- Nb₃S₄Se₂ (space group P3m1), with the lattice vectors of Re₃S₄Se₂: HSE06+D3(BJ) mean density of states in a window of roughly ±0.2 eV centred on EF 0.540 states/eV per atom